Computed values

Task: estimate the PBEsol result for Al$_{3}$In$_{4}$P$_{6}$Sb (space group Cm) (+1.5% shear strain between [001] and [010]).
Answer: E$_{strained}$ − E$_{unstrained}$ 0.725 meV per atom and shear stress 0.641 GPa

Task: estimate the EAM (force field) result for Cu$_{5}$Ag (space group P4/mmm) (+1.5% uniaxial strain along [110]).
Answer: E$_{strained}$ − E$_{unstrained}$ 0.763 meV per atom and uniaxial stress (tension positive) 1.306 GPa